DFT results

r²SCAN predicts that LaPdZn2 (Cmcm) has an interband ε2 (3 eV) of 12 and an interband ε2 (5 eV) of 6.0.

r²SCAN gives InAs3 (R-3m) an interband ε2 (3 eV) of 21 and an interband ε2 (5 eV) of 9.0.

r²SCAN gives ScPt (Cmcm) an interband ε2 (0.5 eV) of 47, an interband ε2 (0.75 eV) of 37, an interband ε2 (1 eV) of 39, an interband ε2 (1.25 eV) of 34, an interband ε2 (1.5 eV) of 31 and an interband ε2 (2 eV) of 17.

r²SCAN predicts that La2ZrAu3Al4 (P-4m2) has an interband ε2 (3 eV) of 12 and an interband ε2 (5 eV) of 7.1.

r²SCAN predicts that CrMnNi4Sn2 (R-3m) has an interband ε2 (0.5 eV) of 56, an interband ε2 (0.75 eV) of 26, an interband ε2 (1 eV) of 17, an interband ε2 (1.25 eV) of 18, an interband ε2 (1.5 eV) of 13 and an interband ε2 (2 eV) of 15.

r²SCAN gives Ti3GaH (Pm-3m) an interband ε2 (3 eV) of 14 and an interband ε2 (5 eV) of 7.3.

r²SCAN predicts that Ta6Zn7 (R-3m) has an interband ε2 (3 eV) of 15 and an interband ε2 (5 eV) of 9.3.

r2SCAN+rVV10 gives SnSe3 (P2_1/m) an interband ε2 (3 eV) of 8.3 and an interband ε2 (5 eV) of 7.6.

r²SCAN gives Mg5Rh6Ge (Immm) an interband ε2 (3 eV) of 10 and an interband ε2 (5 eV) of 6.7.

r²SCAN predicts that Rh6PtGa (C2/m) has an interband ε2 (3 eV) of 15 and an interband ε2 (5 eV) of 5.3.

r²SCAN gives Pd2Zn (Pnma) an interband ε2 (3 eV) of 10 and an interband ε2 (5 eV) of 5.1.

r²SCAN predicts that YMgZn4 (F-43m) has an interband ε2 (3 eV) of 8.9 and an interband ε2 (5 eV) of 5.9.